Computed values

Task: estimate the ωB97X-D3(BJ) result for gaseous SnH3(CF3)⁻ (doublet, anion of: trihydrido(trifluoromethyl)tin).
Answer: zero-point energy 0.812 eV, lowest harmonic wavenumber 92 cm-1 and highest harmonic wavenumber 1788 cm-1

Task: estimate the transition-state theory on r2SCAN+rVV10 result for the reaction N-WCl4* + NH3 → N-WCl3(NH2)* + HCl (co-reactant's ligand exchange; following N-H* + WCl5 → N-WCl4* + HCl; the grafted W is bonded to one N of the surface; one surface proton has also moved) on β-Si3N4 (0001) surface with NH2 and NH densities of 6.0 and 6.0 nm⁻², respectively (1.50 nm² surface cell) (remark: this method missed its lab check on barriers; the products lie above the transition state).
Answer: log10 of the rate of crossing the barrier in s⁻¹ (from the gas at 1 Torr, per free site, 200 °C) -1.2, log10 of the rate of crossing the barrier in s⁻¹ (from the gas at 1 Torr, per free site, 300 °C) -0.7, log10 of the rate of crossing the barrier in s⁻¹ (from the gas at 1 Torr, per free site, 400 °C) -0.3, log10 of the rate constant of crossing the barrier in s⁻¹ (from the adsorbed state, 100 °C) -3.3, log10 of the rate constant of crossing the barrier in s⁻¹ (from the adsorbed state, 200 °C) -0.1 and log10 of the rate constant of crossing the barrier in s⁻¹ (from the adsorbed state, 300 °C) 2.0

Q: What does rev-vdW-DF2 give for the elementary step MoCl4* + Si* ⟶ MoCl3* + SiCl* on Si-precovered Mo(110) at 10.7 Si per nm² (surface cell area 1.12 nm²) (remark: this method missed its lab check on clean surfaces' barriers; an adsorbed state may be short-lived; the saddle has no imaginary mode on a rigid slab; the surface itself rearranges; a lower minimum lies just before the saddle)?
A: The activation barrier from the separately adsorbed reactants is 0.17 eV.

Task: estimate the ωB97M-V//r2SCAN+rVV10 with a CCSD(T) cluster correction result for the reaction O-GaMe2* + NH3 → O-GaMe(NH2)* + CH4 (co-reactant's ligand exchange; following O-H* + GaMe3 → O-GaMe2* + CH4; the grafted Ga is bonded to one O and one OH of the surface) on α-cristobalite SiO2(101) with 4.9 single silanols per nm² (1.63 nm² cell) (remark: r2SCAN+rVV10 missed its lab check on barriers).
Answer: activation barrier (from the adsorbed state) 1.53 eV, transition-state energy (relative to the separated reactants) 0.52 eV and reverse barrier (from the adsorbed products) 0.98 eV